Calculated properties

r²SCAN+U gives trigonal DyFeTeO<sub>6</sub> (space group P-31c) an ab-plane effective electron mass of 14 m₀.
r2SCAN predicts that tetragonal potassium gold plutonium oxide K<sub>2</sub>AuPuO<sub>6</sub> (space group I4/mmm) has an ab-plane effective electron mass of 2.9 m₀.